Relaxed structures from a DFT study of the reaction Zn-O-H* + SiCl4 → Zn-O-SiCl3* + HCl (next cycle's ligand exchange; following O-H* + ZnMe2 → O-ZnMe* + CH4 and then O-ZnMe* + H2O → O-Zn(OH)* + CH4; the grafted Zn is bonded to one O and one OH of the surface) on α-cristobalite SiO2(101) with 4.9 single silanols per nm²

They can include metastable forms, forms that only their symmetry keeps from distorting, and reference structures, such as a clean host or a free molecule. Many lattices were held, and may come from another functional. Learned potentials proposed many of the starting structures, and made any amorphous part.

A slab (4 Cl, 16 H, 65 O, 33 Si and 1 Zn atoms), relaxed in r2SCAN+rVV10 with the first 40 atoms held:
119
Lattice="12.8567 0 0 -2.0524 12.6918 0 0 0 27.5" pbc="T T F"
H 7.08 2.814 6
H 3.353 5.987 6
H -0.375 9.16 6
H 8.755 12.333 6
H 1.73 0.184 6.474
H 10.859 3.357 6.474
H 7.132 6.53 6.474
H 3.405 9.703 6.474
O 5.86 1.102 7.332
O 2.133 4.275 7.332
O 11.262 7.448 7.332
O 7.535 10.621 7.332
Si 6.589 2.542 7.355
Si 2.862 5.715 7.355
Si -0.866 8.888 7.355
Si 8.264 12.061 7.355
Si 2.254 0.294 7.843
O 9.266 0.518 7.774
Si 11.383 3.467 7.843
O 5.539 3.691 7.774
Si 7.656 6.64 7.843
O 1.812 6.864 7.774
Si 3.929 9.813 7.843
O 10.942 10.037 7.774
O 0 2.816 7.898
O 9.129 5.989 7.898
O 5.402 9.162 7.898
O 1.675 12.335 7.898
Si 5.232 0.017 8.345
O 2.383 1.84 8.29
Si 1.505 3.19 8.345
O 11.512 5.013 8.29
Si 10.634 6.363 8.345
O 7.785 8.186 8.29
Si 6.907 9.536 8.345
O 4.058 11.358 8.29
O 7.806 2.577 8.414
O 4.078 5.75 8.414
O 0.351 8.923 8.414
O 9.48 12.096 8.414
Si 9.11 1.723 8.846
O 10.409 2.679 8.867
Si 5.378 4.892 8.855
O 6.68 5.849 8.866
Si 1.649 8.063 8.854
O 2.954 9.019 8.866
Si 10.78 11.236 8.855
O -0.774 12.193 8.865
O 5.233 0.65 9.838
O 1.524 3.853 9.81
O 10.66 7.017 9.818
O 6.919 10.169 9.831
O 8.942 1.144 10.348
O 1.446 7.469 10.34
O 10.573 10.66 10.349
O 5.203 4.302 10.352
O 0.121 2.165 11.241
O 9.181 5.38 11.228
Si 4.556 0.406 11.283
Si 0.867 3.604 11.256
Si 9.987 6.786 11.26
O 5.477 8.522 11.292
Si 6.277 9.923 11.286
O 1.741 11.679 11.275
O -0.177 4.788 11.596
O 8.979 8 11.597
O 5.264 11.15 11.62
O 3.575 1.625 11.672
Si 9.467 1.401 11.859
Si 5.69 4.523 11.884
Si 1.936 7.68 11.872
Si 11.089 10.855 11.876
O 10.916 0.767 12.133
O 7.163 3.907 12.137
O 3.405 7.043 12.085
O -0.312 10.202 12.073
O 9.57 2.966 12.215
O 5.804 6.09 12.242
O 2.073 9.242 12.235
O -1.626 12.423 12.241
O 5.755 0.414 12.402
Si 12.475 1.118 12.381
O 2.047 3.664 12.356
Si 8.705 4.323 12.364
O 11.144 6.786 12.39
Si 4.935 7.445 12.39
O 7.44 9.979 12.404
Si 1.22 10.614 12.411
Si -0.394 5.916 12.743
Si 5.092 12.333 12.685
O 8.387 0.644 12.818
Si 3.339 2.794 12.781
O 0.887 6.898 12.829
Si 8.76 9.109 12.762
O 10.03 10.104 12.846
O 4.657 3.734 12.852
O -0.153 1.79 13.843
O 8.935 4.979 13.836
O 5.067 8.068 13.88
O 1.416 11.234 13.865
H 0.743 1.729 14.208
O 2.916 2.193 14.222
H 9.845 4.948 14.168
O -0.762 5.204 14.162
H 5.959 8.198 14.226
O 8.408 8.389 14.176
O 4.844 11.671 14.196
H -0.321 4.375 14.378
H 8.788 7.521 14.35
H 3.564 1.756 14.795
Zn 2.915 11.633 14.779
H 5.375 12.034 14.95
H 5.982 1.366 15.128
O 5.162 1.005 15.504
Cl 7.618 0.559 16.684
Cl 3.395 11.054 17.032
Si 5.376 0.538 17.14
Cl 3.265 0.507 17.364
Cl 5.732 1.607 18.839

A slab (4 Cl, 16 H, 65 O, 33 Si and 1 Zn atoms), relaxed in r2SCAN+rVV10 with the first 40 atoms held:
119
Lattice="12.8567 0 0 -2.0524 12.6918 0 0 0 27.5" pbc="T T F"
H 7.08 2.814 6
H 3.353 5.987 6
H -0.375 9.16 6
H 8.755 12.333 6
H 1.73 0.184 6.474
H 10.859 3.357 6.474
H 7.132 6.53 6.474
H 3.405 9.703 6.474
O 5.86 1.102 7.332
O 2.133 4.275 7.332
O 11.262 7.448 7.332
O 7.535 10.621 7.332
Si 6.589 2.542 7.355
Si 2.862 5.715 7.355
Si -0.866 8.888 7.355
Si 8.264 12.061 7.355
Si 2.254 0.294 7.843
O 9.266 0.518 7.774
Si 11.383 3.467 7.843
O 5.539 3.691 7.774
Si 7.656 6.64 7.843
O 1.812 6.864 7.774
Si 3.929 9.813 7.843
O 10.942 10.037 7.774
O 0 2.816 7.898
O 9.129 5.989 7.898
O 5.402 9.162 7.898
O 1.675 12.335 7.898
Si 5.232 0.017 8.345
O 2.383 1.84 8.29
Si 1.505 3.19 8.345
O 11.512 5.013 8.29
Si 10.634 6.363 8.345
O 7.785 8.186 8.29
Si 6.907 9.536 8.345
O 4.058 11.358 8.29
O 7.806 2.577 8.414
O 4.078 5.75 8.414
O 0.351 8.923 8.414
O 9.48 12.096 8.414
Si 9.111 1.724 8.844
O 10.41 2.679 8.867
Si 5.378 4.893 8.852
O 6.68 5.85 8.865
Si 1.648 8.062 8.854
O 2.952 9.02 8.865
Si 10.779 11.235 8.855
O -0.775 12.193 8.865
O 5.249 0.643 9.842
O 1.528 3.833 9.822
O 10.663 7.019 9.817
O 6.896 10.179 9.831
O 8.944 1.145 10.344
O 5.202 4.298 10.344
O 1.45 7.454 10.335
O 10.564 10.656 10.346
O 0.114 2.148 11.249
O 9.2 5.362 11.217
O 1.72 11.67 11.244
Si 4.537 0.393 11.268
Si 0.872 3.581 11.269
Si 9.995 6.774 11.259
O 5.475 8.518 11.285
Si 6.269 9.922 11.292
O 3.571 1.623 11.65
O -0.165 4.771 11.607
O 8.978 7.979 11.6
O 5.249 11.132 11.675
Si 9.462 1.395 11.857
Si 5.701 4.523 11.871
Si 1.943 7.669 11.866
Si 11.086 10.836 11.873
O 10.906 0.748 12.136
O 7.172 3.901 12.111
O 3.412 7.033 12.082
O -0.316 10.177 12.054
O 9.577 2.957 12.225
O 5.819 6.089 12.228
O 2.075 9.235 12.21
O -1.63 12.403 12.245
O 5.703 0.377 12.432
Si 12.466 1.095 12.383
O 2.04 3.62 12.384
Si 8.71 4.316 12.358
O 11.154 6.777 12.385
Si 4.941 7.439 12.385
O 7.446 9.97 12.395
Si 1.215 10.599 12.388
Si -0.385 5.908 12.746
Si 5.073 12.335 12.716
O 8.368 0.643 12.798
Si 3.364 2.781 12.779
O 4.663 3.742 12.835
O 0.896 6.889 12.826
Si 8.758 9.092 12.76
O 10.031 10.083 12.845
O 8.926 4.991 13.824
O 1.407 11.221 13.837
O -0.163 1.757 13.852
O 5.082 8.057 13.875
H 0.725 1.667 14.228
O 3.023 2.144 14.225
H 9.829 4.948 14.175
O -0.754 5.203 14.168
H 5.976 8.177 14.22
O 8.403 8.375 14.175
H 8.755 7.492 14.332
O 4.796 11.762 14.262
H -0.322 4.368 14.38
Zn 2.794 12.078 14.607
H 3.713 1.856 14.848
H 5.344 12.204 14.946
O 4.834 0.803 15.892
H 6.438 1.301 16.072
Cl 7.764 1.381 16.113
Si 4.169 0.36 17.291
Cl 2.193 0.796 17.348
Cl 2.337 11.015 17.41
Cl 5.093 1.236 18.856

A slab (4 Cl, 16 H, 65 O, 33 Si and 1 Zn atoms), relaxed in r2SCAN+rVV10 with the first 40 atoms held:
119
Lattice="12.8567 0 0 -2.0524 12.6918 0 0 0 27.5" pbc="T T F"
H 7.08 2.814 6
H 3.353 5.987 6
H -0.375 9.16 6
H 8.755 12.333 6
H 1.73 0.184 6.474
H 10.859 3.357 6.474
H 7.132 6.53 6.474
H 3.405 9.703 6.474
O 5.86 1.102 7.332
O 2.133 4.275 7.332
O 11.262 7.448 7.332
O 7.535 10.621 7.332
Si 6.589 2.542 7.355
Si 2.862 5.715 7.355
Si -0.866 8.888 7.355
Si 8.264 12.061 7.355
Si 2.254 0.294 7.843
O 9.266 0.518 7.774
Si 11.383 3.467 7.843
O 5.539 3.691 7.774
Si 7.656 6.64 7.843
O 1.812 6.864 7.774
Si 3.929 9.813 7.843
O 10.942 10.037 7.774
O 0 2.816 7.898
O 9.129 5.989 7.898
O 5.402 9.162 7.898
O 1.675 12.335 7.898
Si 5.232 0.017 8.345
O 2.383 1.84 8.29
Si 1.505 3.19 8.345
O 11.512 5.013 8.29
Si 10.634 6.363 8.345
O 7.785 8.186 8.29
Si 6.907 9.536 8.345
O 4.058 11.358 8.29
O 7.806 2.577 8.414
O 4.078 5.75 8.414
O 0.351 8.923 8.414
O 9.48 12.096 8.414
Si 9.11 1.722 8.846
O 10.409 2.679 8.867
Si 5.378 4.892 8.855
O 6.68 5.848 8.865
Si 1.649 8.063 8.853
O 2.953 9.019 8.866
Si 10.78 11.236 8.855
O -0.775 12.194 8.865
O 5.233 0.649 9.837
O 1.524 3.851 9.812
O 10.66 7.017 9.818
O 6.919 10.169 9.831
O 8.943 1.145 10.349
O 1.444 7.465 10.338
O 10.572 10.659 10.348
O 5.201 4.305 10.353
O 0.12 2.164 11.24
O 9.181 5.379 11.227
Si 4.557 0.407 11.284
Si 0.867 3.601 11.257
Si 9.987 6.785 11.261
O 5.477 8.521 11.29
Si 6.276 9.923 11.285
O 1.74 11.681 11.276
O -0.176 4.787 11.597
O 8.981 8 11.598
O 5.263 11.15 11.619
O 3.576 1.626 11.67
Si 9.466 1.4 11.861
Si 5.688 4.524 11.884
Si 1.936 7.677 11.868
Si 11.089 10.854 11.875
O 10.916 0.766 12.136
O 7.162 3.907 12.134
O 3.405 7.041 12.082
O -0.312 10.2 12.071
O 9.569 2.965 12.217
O 5.804 6.091 12.246
O 2.074 9.24 12.226
O -1.625 12.422 12.238
O 5.756 0.415 12.402
Si 12.476 1.116 12.38
O 2.044 3.659 12.361
Si 8.703 4.322 12.364
O 11.144 6.784 12.391
Si 4.934 7.446 12.388
O 7.439 9.977 12.404
Si 1.22 10.611 12.407
Si -0.393 5.915 12.744
Si 5.09 12.332 12.685
O 8.387 0.641 12.82
Si 3.34 2.792 12.782
O 0.888 6.898 12.828
Si 8.76 9.11 12.762
O 10.03 10.105 12.845
O 4.655 3.737 12.852
O -0.148 1.785 13.844
O 8.931 4.979 13.836
O 5.061 8.075 13.877
O 1.421 11.222 13.864
H 0.751 1.728 14.203
O 2.923 2.186 14.223
H 9.84 4.943 14.171
O -0.759 5.204 14.163
H 5.953 8.198 14.227
O 8.409 8.392 14.177
O 4.847 11.662 14.195
H -0.315 4.377 14.383
H 8.795 7.528 14.358
H 3.568 1.73 14.785
Zn 2.927 11.57 14.786
H 5.372 12.028 14.953
H 5.972 1.33 15.16
O 5.151 0.966 15.53
Cl 7.611 0.514 16.699
Cl 3.394 10.997 17.03
Si 5.364 0.482 17.159
Cl 3.257 0.444 17.388
Cl 5.729 1.509 18.882

A slab (4 Cl, 16 H, 65 O, 33 Si and 1 Zn atoms), relaxed in r2SCAN+rVV10 with the first 40 atoms held:
119
Lattice="12.8567 0 0 -2.0524 12.6918 0 0 0 27.5" pbc="T T F"
H 7.08 2.814 6
H 3.353 5.987 6
H -0.375 9.16 6
H 8.755 12.333 6
H 1.73 0.184 6.474
H 10.859 3.357 6.474
H 7.132 6.53 6.474
H 3.405 9.703 6.474
O 5.86 1.102 7.332
O 2.133 4.275 7.332
O 11.262 7.448 7.332
O 7.535 10.621 7.332
Si 6.589 2.542 7.355
Si 2.862 5.715 7.355
Si -0.866 8.888 7.355
Si 8.264 12.061 7.355
Si 2.254 0.294 7.843
O 9.266 0.518 7.774
Si 11.383 3.467 7.843
O 5.539 3.691 7.774
Si 7.656 6.64 7.843
O 1.812 6.864 7.774
Si 3.929 9.813 7.843
O 10.942 10.037 7.774
O 0 2.816 7.898
O 9.129 5.989 7.898
O 5.402 9.162 7.898
O 1.675 12.335 7.898
Si 5.232 0.017 8.345
O 2.383 1.84 8.29
Si 1.505 3.19 8.345
O 11.512 5.013 8.29
Si 10.634 6.363 8.345
O 7.785 8.186 8.29
Si 6.907 9.536 8.345
O 4.058 11.358 8.29
O 7.806 2.577 8.414
O 4.078 5.75 8.414
O 0.351 8.923 8.414
O 9.48 12.096 8.414
Si 9.107 1.719 8.852
O 10.408 2.676 8.868
Si 5.378 4.894 8.856
O 6.682 5.847 8.866
Si 1.649 8.066 8.856
O 2.955 9.018 8.864
Si 10.78 11.237 8.855
O -0.776 12.195 8.864
O 5.235 0.642 9.846
O 1.51 3.847 9.814
O 10.638 7.002 9.826
O 6.976 10.166 9.821
O 10.58 10.657 10.347
O 8.915 1.141 10.351
O 5.191 4.338 10.365
O 1.445 7.495 10.352
O 0.058 2.174 11.228
Si 0.822 3.603 11.246
O 5.465 8.498 11.198
Si 6.263 9.904 11.231
Si 4.552 0.395 11.29
O 9.182 5.344 11.253
Si 9.962 6.768 11.268
O 1.725 11.676 11.258
O 5.234 11.131 11.479
O -0.206 4.802 11.58
O 8.942 7.977 11.602
O 3.576 1.619 11.679
Si 9.395 1.349 11.885
Si 5.649 4.548 11.906
Si 1.913 7.71 11.892
Si 11.065 10.866 11.883
O 10.865 0.753 12.146
O 3.391 7.095 12.114
O -0.333 10.238 12.121
O 7.117 3.934 12.17
O -1.671 12.438 12.239
O 9.474 2.91 12.276
O 5.765 6.111 12.304
O 2.035 9.264 12.287
O 5.751 0.401 12.425
Si 12.419 1.127 12.374
O 1.992 3.646 12.358
Si 8.67 4.306 12.397
O 11.123 6.797 12.395
Si 4.929 7.491 12.364
O 7.378 9.952 12.401
Si 1.205 10.657 12.443
Si -0.415 5.922 12.738
Si 5.043 12.205 12.657
O 8.341 0.522 12.814
Si 3.295 2.791 12.771
O 4.591 3.759 12.844
O 0.869 6.898 12.829
Si 8.72 9.103 12.752
O 9.983 10.107 12.824
O -0.2 1.812 13.831
O 5.141 8.249 13.795
O 1.454 11.35 13.847
O 8.92 4.981 13.857
O 4.723 11.384 14.051
H 5.458 0.901 14.229
H 0.707 1.771 14.172
O 2.868 2.174 14.211
H 9.836 4.952 14.176
O -0.782 5.198 14.151
H 5.992 8.106 14.234
O 8.373 8.398 14.176
H 5.169 10.534 14.194
H -0.353 4.359 14.356
H 8.816 7.572 14.395
H 3.445 1.539 14.657
Zn 2.772 11.201 15.102
O 5.189 0.776 15.163
Cl 6.404 3.454 15.68
Si 6.056 1.576 16.327
Cl 7.818 0.666 16.663
Cl 3.411 10.391 16.937
Cl 4.889 1.557 17.959

A slab (4 Cl, 16 H, 65 O, 33 Si and 1 Zn atoms), relaxed in r2SCAN+rVV10 with the first 40 atoms held:
119
Lattice="12.8567 0 0 -2.0524 12.6918 0 0 0 27.5" pbc="T T F"
H 7.08 2.814 6
H 3.353 5.987 6
H -0.375 9.16 6
H 8.755 12.333 6
H 1.73 0.184 6.474
H 10.859 3.357 6.474
H 7.132 6.53 6.474
H 3.405 9.703 6.474
O 5.86 1.102 7.332
O 2.133 4.275 7.332
O 11.262 7.448 7.332
O 7.535 10.621 7.332
Si 6.589 2.542 7.355
Si 2.862 5.715 7.355
Si -0.866 8.888 7.355
Si 8.264 12.061 7.355
Si 2.254 0.294 7.843
O 9.266 0.518 7.774
Si 11.383 3.467 7.843
O 5.539 3.691 7.774
Si 7.656 6.64 7.843
O 1.812 6.864 7.774
Si 3.929 9.813 7.843
O 10.942 10.037 7.774
O 0 2.816 7.898
O 9.129 5.989 7.898
O 5.402 9.162 7.898
O 1.675 12.335 7.898
Si 5.232 0.017 8.345
O 2.383 1.84 8.29
Si 1.505 3.19 8.345
O 11.512 5.013 8.29
Si 10.634 6.363 8.345
O 7.785 8.186 8.29
Si 6.907 9.536 8.345
O 4.058 11.358 8.29
O 7.806 2.577 8.414
O 4.078 5.75 8.414
O 0.351 8.923 8.414
O 9.48 12.096 8.414
Si 9.109 1.72 8.852
O 10.408 2.677 8.868
Si 5.379 4.895 8.855
O 6.682 5.85 8.864
Si 1.65 8.063 8.852
O 2.953 9.02 8.865
Si 10.778 11.236 8.855
O -0.775 12.193 8.866
O 5.22 0.648 9.838
O 1.521 3.833 9.821
O 10.655 7.012 9.821
O 6.944 10.188 9.818
O 1.459 7.454 10.335
O 10.561 10.654 10.344
O 8.933 1.146 10.357
O 5.203 4.342 10.364
O 9.19 5.359 11.234
O 5.446 8.536 11.205
Si 6.258 9.934 11.246
Si 4.53 0.443 11.284
O 0.071 2.175 11.253
Si 0.848 3.599 11.265
Si 9.978 6.775 11.259
O 1.684 11.733 11.306
O -0.18 4.807 11.583
O 8.956 7.982 11.589
O 5.241 11.154 11.566
O 3.581 1.689 11.658
Si 9.414 1.376 11.889
Si 5.666 4.577 11.901
Si 1.923 7.708 11.868
Si 11.062 10.853 11.876
O 3.397 7.096 12.134
O -0.341 10.205 12.087
O 10.874 0.768 12.177
O 7.133 3.958 12.171
O 2.05 9.276 12.185
O -1.668 12.423 12.237
O 9.503 2.941 12.261
O 5.796 6.148 12.27
O 5.728 0.437 12.405
Si 12.438 1.12 12.392
O 2 3.646 12.393
Si 8.685 4.327 12.384
O 11.132 6.792 12.394
Si 4.933 7.509 12.361
O 7.395 9.956 12.394
Si 1.19 10.635 12.425
Si -0.397 5.93 12.734
Si 8.727 9.098 12.744
Si 5.029 12.289 12.682
O 8.338 0.589 12.827
Si 3.333 2.822 12.811
O 0.874 6.925 12.824
O 9.99 10.099 12.834
O 4.608 3.823 12.856
O 8.942 5.007 13.844
O 5.154 8.252 13.805
O -0.159 1.776 13.859
O 1.399 11.177 13.898
O 4.681 11.554 14.131
H 0.753 1.735 14.188
O 3.003 2.188 14.249
H 9.861 4.979 14.153
O -0.751 5.21 14.154
H 6.056 8.191 14.155
O 8.364 8.37 14.157
H 4.875 10.605 14.198
H 8.751 7.502 14.323
H -0.304 4.38 14.358
Zn 2.669 12.175 14.716
H 3.748 1.862 14.845
O 4.867 1.051 15.639
H 5.749 1.434 15.654
Cl 2.946 10.361 16.756
Cl 5.489 12.366 17.45
Si 3.876 11.439 18.23
Cl 4.635 0.072 19.006
Cl 4.471 10.129 19.645

A slab (4 Cl, 16 H, 65 O, 33 Si and 1 Zn atoms), relaxed in r2SCAN+rVV10 with the first 40 atoms held:
119
Lattice="12.8567 0 0 -2.0524 12.6918 0 0 0 27.5" pbc="T T F"
H 7.08 2.814 6
H 3.353 5.987 6
H -0.375 9.16 6
H 8.755 12.333 6
H 1.73 0.184 6.474
H 10.859 3.357 6.474
H 7.132 6.53 6.474
H 3.405 9.703 6.474
O 5.86 1.102 7.332
O 2.133 4.275 7.332
O 11.262 7.448 7.332
O 7.535 10.621 7.332
Si 6.589 2.542 7.355
Si 2.862 5.715 7.355
Si -0.866 8.888 7.355
Si 8.264 12.061 7.355
Si 2.254 0.294 7.843
O 9.266 0.518 7.774
Si 11.383 3.467 7.843
O 5.539 3.691 7.774
Si 7.656 6.64 7.843
O 1.812 6.864 7.774
Si 3.929 9.813 7.843
O 10.942 10.037 7.774
O 0 2.816 7.898
O 9.129 5.989 7.898
O 5.402 9.162 7.898
O 1.675 12.335 7.898
Si 5.232 0.017 8.345
O 2.383 1.84 8.29
Si 1.505 3.19 8.345
O 11.512 5.013 8.29
Si 10.634 6.363 8.345
O 7.785 8.186 8.29
Si 6.907 9.536 8.345
O 4.058 11.358 8.29
O 7.806 2.577 8.414
O 4.078 5.75 8.414
O 0.351 8.923 8.414
O 9.48 12.096 8.414
Si 9.108 1.72 8.852
O 10.408 2.676 8.867
Si 5.38 4.895 8.853
O 6.681 5.851 8.864
Si 1.649 8.063 8.85
O 2.953 9.02 8.865
Si 10.779 11.236 8.856
O -0.775 12.193 8.866
O 5.225 0.643 9.842
O 1.522 3.828 9.825
O 10.657 7.012 9.821
O 6.937 10.192 9.818
O 1.449 7.451 10.329
O 10.569 10.654 10.347
O 8.927 1.144 10.356
O 5.21 4.328 10.356
O 9.205 5.347 11.234
O 5.456 8.531 11.203
Si 4.533 0.43 11.285
O 0.075 2.159 11.251
Si 0.85 3.583 11.267
Si 9.986 6.767 11.261
Si 6.263 9.93 11.251
O 1.694 11.717 11.305
O -0.18 4.788 11.589
O 8.959 7.968 11.595
O 5.239 11.141 11.591
O 3.575 1.668 11.662
Si 9.413 1.366 11.887
Si 5.678 4.565 11.891
Si 1.93 7.693 11.857
Si 11.068 10.844 11.88
O 3.408 7.081 12.094
O -0.333 10.198 12.093
O 10.873 0.749 12.161
O 7.144 3.947 12.166
O 5.806 6.137 12.247
O 2.057 9.258 12.186
O -1.664 12.413 12.249
O 9.515 2.929 12.263
Si 4.94 7.494 12.348
O 5.721 0.422 12.419
Si 12.434 1.107 12.389
O 2.002 3.627 12.397
Si 8.696 4.316 12.382
O 11.144 6.786 12.391
O 7.406 9.951 12.392
Si 1.201 10.618 12.424
Si -0.391 5.918 12.735
Si 8.732 9.086 12.749
Si 5.029 12.28 12.704
O 8.336 0.586 12.828
Si 3.341 2.811 12.808
O 4.618 3.806 12.838
O 0.889 6.903 12.818
O 9.999 10.083 12.835
O 8.949 4.997 13.843
O 5.148 8.223 13.799
O -0.182 1.773 13.855
O 1.422 11.159 13.899
H 0.719 1.721 14.207
H 9.866 4.967 14.16
O -0.745 5.21 14.16
H 6.04 8.141 14.171
O 8.367 8.364 14.162
H 4.865 10.618 14.235
O 4.68 11.568 14.162
O 3.033 2.181 14.254
H 8.747 7.494 14.334
H -0.294 4.385 14.376
Zn 2.614 12.263 14.657
H 3.779 1.912 14.87
Cl 2.909 5.742 15.132
Cl 6.17 5.244 15.56
O 4.879 1.047 15.678
H 5.782 1.357 15.786
Si 4.384 5.495 16.487
Cl 3.999 3.866 17.616
Cl 4.487 7.141 17.66

A slab (4 Cl, 16 H, 65 O, 33 Si and 1 Zn atoms), relaxed in r2SCAN+rVV10 with the first 40 atoms held:
119
Lattice="12.8567 0 0 -2.0524 12.6918 0 0 0 27.5" pbc="T T F"
H 7.08 2.814 6
H 3.353 5.987 6
H -0.375 9.16 6
H 8.755 12.333 6
H 1.73 0.184 6.474
H 10.859 3.357 6.474
H 7.132 6.53 6.474
H 3.405 9.703 6.474
O 5.86 1.102 7.332
O 2.133 4.275 7.332
O 11.262 7.448 7.332
O 7.535 10.621 7.332
Si 6.589 2.542 7.355
Si 2.862 5.715 7.355
Si -0.866 8.888 7.355
Si 8.264 12.061 7.355
Si 2.254 0.294 7.843
O 9.266 0.518 7.774
Si 11.383 3.467 7.843
O 5.539 3.691 7.774
Si 7.656 6.64 7.843
O 1.812 6.864 7.774
Si 3.929 9.813 7.843
O 10.942 10.037 7.774
O 0 2.816 7.898
O 9.129 5.989 7.898
O 5.402 9.162 7.898
O 1.675 12.335 7.898
Si 5.232 0.017 8.345
O 2.383 1.84 8.29
Si 1.505 3.19 8.345
O 11.512 5.013 8.29
Si 10.634 6.363 8.345
O 7.785 8.186 8.29
Si 6.907 9.536 8.345
O 4.058 11.358 8.29
O 7.806 2.577 8.414
O 4.078 5.75 8.414
O 0.351 8.923 8.414
O 9.48 12.096 8.414
Si 1.643 8.062 8.847
Si 9.109 1.721 8.852
O 10.409 2.676 8.867
Si 5.379 4.897 8.855
O 6.682 5.85 8.865
O 2.954 9.012 8.868
Si 10.781 11.237 8.855
O -0.774 12.195 8.864
O 5.233 0.64 9.844
O 1.539 3.835 9.819
O 10.658 7.01 9.821
O 6.952 10.154 9.836
O 1.384 7.445 10.314
O 10.59 10.66 10.348
O 8.929 1.149 10.358
O 5.201 4.351 10.365
O 0.104 2.133 11.211
O 9.224 5.335 11.235
Si 4.564 0.385 11.29
Si 0.869 3.561 11.255
Si 10.005 6.757 11.269
O 5.492 8.498 11.264
Si 6.318 9.888 11.289
O 1.766 11.65 11.293
O -0.176 4.746 11.59
O 8.982 7.952 11.623
O 5.295 11.107 11.614
O 3.577 1.591 11.697
Si 1.912 7.634 11.829
Si 9.433 1.366 11.884
Si 5.671 4.549 11.904
Si -1.752 10.849 11.877
O 3.387 6.978 11.954
O 10.898 0.749 12.135
O 7.147 3.94 12.14
O -0.297 10.196 12.08
O 2.072 9.187 12.204
O 9.522 2.926 12.277
O 5.766 6.105 12.346
Si 4.878 7.456 12.338
O -1.624 12.418 12.252
O 5.76 0.387 12.418
Si 12.458 1.103 12.366
O 2.021 3.59 12.384
Si 8.696 4.31 12.379
O 11.174 6.759 12.387
O 7.453 9.9 12.432
Si 1.246 10.571 12.42
Si -0.383 5.868 12.742
Si 5.077 12.257 12.709
O 8.371 0.576 12.833
Si 3.345 2.762 12.813
O 4.634 3.74 12.835
O 0.91 6.84 12.826
Si 8.805 9.066 12.796
O 10.037 10.107 12.833
O -0.17 1.806 13.82
O 8.899 4.997 13.844
O 4.939 8.259 13.765
O 1.484 11.122 13.889
H 0.723 1.739 14.191
H 9.812 5.037 14.169
O -0.732 5.143 14.159
O 8.67 8.368 14.245
H 4.934 10.609 14.246
O 4.731 11.555 14.174
O 3.021 2.173 14.275
H -0.394 4.247 14.288
H 8.489 7.422 14.273
H 4.541 7.804 14.516
Zn 2.679 12.248 14.617
H 3.77 1.871 14.873
Cl 3.066 5.743 15.153
O 4.901 1.037 15.646
H 5.792 1.391 15.717
Cl 6.149 4.664 15.708
Si 4.392 5.154 16.578
Cl 3.644 3.593 17.597
Cl 4.703 6.723 17.82

A slab (4 Cl, 16 H, 65 O, 33 Si and 1 Zn atoms), relaxed in r2SCAN+rVV10 with the first 40 atoms held:
119
Lattice="12.8567 0 0 -2.0524 12.6918 0 0 0 27.5" pbc="T T F"
H 7.08 2.814 6
H 3.353 5.987 6
H -0.375 9.16 6
H 8.755 12.333 6
H 1.73 0.184 6.474
H 10.859 3.357 6.474
H 7.132 6.53 6.474
H 3.405 9.703 6.474
O 5.86 1.102 7.332
O 2.133 4.275 7.332
O 11.262 7.448 7.332
O 7.535 10.621 7.332
Si 6.589 2.542 7.355
Si 2.862 5.715 7.355
Si -0.866 8.888 7.355
Si 8.264 12.061 7.355
Si 2.254 0.294 7.843
O 9.266 0.518 7.774
Si 11.383 3.467 7.843
O 5.539 3.691 7.774
Si 7.656 6.64 7.843
O 1.812 6.864 7.774
Si 3.929 9.813 7.843
O 10.942 10.037 7.774
O 0 2.816 7.898
O 9.129 5.989 7.898
O 5.402 9.162 7.898
O 1.675 12.335 7.898
Si 5.232 0.017 8.345
O 2.383 1.84 8.29
Si 1.505 3.19 8.345
O 11.512 5.013 8.29
Si 10.634 6.363 8.345
O 7.785 8.186 8.29
Si 6.907 9.536 8.345
O 4.058 11.358 8.29
O 7.806 2.577 8.414
O 4.078 5.75 8.414
O 0.351 8.923 8.414
O 9.48 12.096 8.414
Si 9.109 1.72 8.854
O 10.408 2.677 8.867
Si 5.379 4.895 8.854
O 6.681 5.85 8.864
Si 1.65 8.063 8.851
O 2.953 9.02 8.865
Si 10.779 11.236 8.855
O -0.775 12.193 8.866
O 5.223 0.65 9.838
O 1.519 3.836 9.82
O 10.656 7.012 9.82
O 6.939 10.19 9.819
O 1.458 7.45 10.332
O 10.564 10.651 10.344
O 8.938 1.145 10.359
O 5.202 4.339 10.362
O 9.191 5.357 11.233
O 5.449 8.533 11.204
Si 6.259 9.932 11.249
Si 4.532 0.443 11.283
O 0.074 2.175 11.254
Si 0.846 3.601 11.262
Si 9.979 6.774 11.258
O 1.688 11.732 11.299
O -0.184 4.806 11.582
O 8.956 7.979 11.587
O 5.239 11.147 11.581
O 3.581 1.687 11.658
Si 9.416 1.376 11.892
Si 5.667 4.574 11.898
Si 1.926 7.704 11.863
Si 11.067 10.85 11.874
O 3.4 7.09 12.126
O -0.335 10.204 12.086
O 10.877 0.77 12.186
O 7.133 3.953 12.169
O 2.055 9.272 12.176
O -1.665 12.42 12.233
O 9.505 2.941 12.264
O 5.799 6.144 12.266
O 5.729 0.434 12.406
Si 12.443 1.118 12.393
O 2.002 3.653 12.387
Si 8.684 4.326 12.384
O 11.132 6.794 12.393
Si 4.935 7.504 12.356
O 7.399 9.954 12.394
Si 1.198 10.633 12.419
Si -0.397 5.93 12.733
Si 8.731 9.095 12.743
Si 5.029 12.289 12.691
O 8.339 0.589 12.829
Si 3.33 2.824 12.806
O 0.876 6.922 12.821
O 9.995 10.095 12.834
O 4.609 3.821 12.855
O 8.938 5.01 13.843
O 5.154 8.245 13.801
O -0.141 1.772 13.86
O 1.415 11.175 13.89
O 4.682 11.561 14.146
H 0.78 1.761 14.165
O 2.989 2.194 14.244
H 9.855 4.979 14.157
O -0.754 5.212 14.153
H 6.056 8.184 14.152
O 8.373 8.365 14.156
H 4.871 10.611 14.204
H 8.748 7.49 14.311
H -0.302 4.386 14.362
Zn 2.663 12.194 14.713
H 3.737 1.873 14.842
O 4.868 1.081 15.621
H 5.748 1.468 15.631
Cl 0.009 12.434 16.778
Cl 2.784 10.631 16.989
Si 1.392 11.707 18.045
Cl 4.365 0.489 19.056
Cl 0.522 10.427 19.341
